1. hydroxylated m-HfO2(-111) slab with 2.3 singly coordinated and 2.3 bridge-bonded OH groups per nm² of surface, surface Hf atom (bonded to 6 O and H, and to C of the adsorbate; 1.5 Å below the adsorbate-free surface's top heavy atom; one of 2 alike) beside intact adsorbed AlMe3, coverage 0.76 per nm²: HSE06 ΔSCF on r2SCAN+rVV10 geometries (remark: its lab check passed, but had no case like this; its calibration, in a metal, may not carry over; less sure for a transition metal in a compound) core-level Hf 4f7/2 binding energy (from the vacuum level of the adsorbate-free surface, calibrated to one measured line) 21.34 eV